- Al–Cl bond scission in AlCl* to give Al* and Cl* on Al-terminated Ni₂Al₃(101̄1): r2SCAN+rVV10//rev-vdW-DF2 (remark: the same calculation in rev-vdW-DF2 missed its lab check; the saddle has no imaginary mode on a rigid slab) activation barrier from the adsorbed reactant 0.52 eV, energy of the transition state relative to the gas-phase reactant -2.08 eV
- the reaction Ir(EtCp)(cod)* → Ir(cyclo[CCH2CH2CHCHCH2CH2CH])(EtCp)* + H* on Ir(211) precovered with 5.5 H per nm², 1.82 nm² cell, cod: 1,5-cyclooctadiene: optB88-vdW//rev-vdW-DF2 (remark: the same calculation in rev-vdW-DF2 missed its lab check on clean surfaces' barriers; an adsorbate's ring lies on the surface, and has nearly left its metal; the barrier may be far too high, as the path may not begin at the reactant's lowest pose) activation barrier from the adsorbed reactant 0.74 eV